At the r2SCAN+rVV10 level, a Si-on-Se substitution (SiSe) in 1T-titanium(IV) selenide (1 in 18) shows a density of states within about 0.4 eV of the Fermi energy of 0.340 states/eV per atom.

According to HSEsol, Sc2AuAl3 (R-3m) has a density of states within about 0.4 eV of the Fermi energy of 0.563 states/eV per atom.

According to r2SCAN+rVV10, neutral Co on the Al site (CoAl) in MnCo2Al (P4/mmm) (32-atom cell) has a density of states within about 0.4 eV of the Fermi energy of 0.596 states/eV per atom, an electron spin polarization in an energy window around EF of 20.05 %, a net magnetic moment of the simulation cell (spin only) of 38.4 Bohr magnetons and a highest spin moment of any atom of 3.043 Bohr magnetons.

According to PBEsol, MgInVCl6 (P312) has a density of states within about 0.4 eV of the Fermi energy of 0.433 states/eV per atom, an electron spin polarization in an energy window around EF of 99.72 % and a highest spin moment of any atom of 1.814 Bohr magnetons.

According to r2SCAN, IrRh2NiAl4 (R-3m) has a density of states within about 0.4 eV of the Fermi energy of 0.463 states/eV per atom.

According to vdW-DF-cx, Mg2Co2Si (P4/mbm) has a density of states within about 0.4 eV of the Fermi energy of 0.599 states/eV per atom.

According to MS0, LiRuO3 (C2/m) has a density of states within about 0.4 eV of the Fermi energy of 0.433 states/eV per atom.

At the PBEsol level, a N-on-O substitution (NO) in Sr2FeTaO6 (Fm-3m) (1 in 24) (remark: not the ground state; doubtful: the cell isn't fully relaxed) shows a density of states within about 0.4 eV of the Fermi energy of 0.249 states/eV per atom, an electron spin polarization in an energy window around EF of -21.14 %, a net magnetic moment of the simulation cell (spin only) of 15.35 Bohr magnetons and a highest spin moment of any atom of 3.651 Bohr magnetons.

At the WC level, molybdenum monophosphide (P3m1) shows a density of states within about 0.4 eV of the Fermi energy of 0.423 states/eV per atom.

According to PBEsol, Y3Fe2B2N3 (I4/mmm) has a density of states within about 0.4 eV of the Fermi energy of 0.291 states/eV per atom, an electron spin polarization in an energy window around EF of -19.12 % and a highest spin moment of any atom of 1.341 Bohr magnetons.

At the r2SCAN level, neutral Zn on the Ir site (ZnIr) in Sc4IrNi2Zn (R-3m) (32-atom cell) shows a density of states within about 0.4 eV of the Fermi energy of 0.625 states/eV per atom.

At the MS-PBEl level, neutral P on the Al site (PAl) (site 5 of 5) in InAl5N5P (P3m1) (48-atom cell) shows a density of states within about 0.4 eV of the Fermi energy of 0.057 states/eV per atom.

According to r2SCAN, a Pd-on-Pt substitution (PdPt) (next to 6 Ag and 6 Pt) in Pt7Ag2 (P-31m) (1 in 21) has a density of states within about 0.4 eV of the Fermi energy of 1.015 states/eV per atom.

At the PBEsol level, Pb substituting for Sn in CrSnO2 (P63/mmc) (1 in 8) shows a density of states within about 0.4 eV of the Fermi energy of 0.240 states/eV per atom, an electron spin polarization in an energy window around EF of 52.55 %, a net magnetic moment of the simulation cell (spin only) of 23.55 Bohr magnetons and a highest spin moment of any atom of 2.554 Bohr magnetons.

At the r2SCAN+SOC level, a neutral As interstitial (As_i) in Sc5As3 (P6_3/mcm) (32-atom cell) shows a density of states within about 0.4 eV of the Fermi energy of 0.705 states/eV per atom.

At the BLYP level, a neutral Pt vacancy (VPt) (site 1 of 3) in Ca2Pt4AgGa3 (P-4m2) (30-atom cell) shows a density of states within about 0.4 eV of the Fermi energy of 0.398 states/eV per atom.

According to r2SCAN, a neutral B antisite on the Zn site in ZnB₂CrO₆ (R3̄, #148) (40-atom host supercell) has a density of states within about 0.4 eV of the Fermi energy of 0.180 states/eV per atom, an electron spin polarization in an energy window around EF of 99.99 %, a net magnetic moment of the simulation cell (spin only) of 9 Bohr magnetons and a highest spin moment of any atom of 2.299 Bohr magnetons.

At the HSE06 level, a vanadium-on-W substitution (14-fold site) in Ta3W4Cr (P4/mmm) (1 in 16) shows a density of states within about 0.4 eV of the Fermi energy of 0.527 states/eV per atom.

At the HSE06 level, FeCo5Al6 (Cmmm) shows a density of states within about 0.4 eV of the Fermi energy of 0.136 states/eV per atom.

At the OFR2 level, Sc3AuO (I4/mcm) shows a density of states within about 0.4 eV of the Fermi energy of 0.419 states/eV per atom.

According to PBEsol, a neutral Ca vacancy in CaMg2Rh (Pnma) (32-atom cell) has a density of states within about 0.4 eV of the Fermi energy of 0.461 states/eV per atom.

According to WC, a neutral Pt vacancy (VPt) (site 2 of 4) in Sc2Pt9Zn (P4/mmm) (24-atom cell) has a density of states within about 0.4 eV of the Fermi energy of 0.663 states/eV per atom.

At the rVV10 level, 3R-niobium(IV) selenide shows a density of states within about 0.4 eV of the Fermi energy of 0.754 states/eV per atom.

At the r2SCAN level, a neutral Mn vacancy in MnNi2Zn (P4/mmm) (32-atom cell) shows a density of states within about 0.4 eV of the Fermi energy of 0.384 states/eV per atom, an electron spin polarization in an energy window around EF of -2.18 %, a net magnetic moment of the simulation cell (spin only) of 34.03 Bohr magnetons and a highest spin moment of any atom of 3.809 Bohr magnetons.